vdW-DF-C09 run on orthorhombic ordered BaYSb0.75As0.25 (space group Amm2) (remark: doubtful: it includes the strain energy of another functional's geometry) finished: formation energy referenced to the I4/mmm phases of BaYAs and BaYSb = 9.338 meV per atom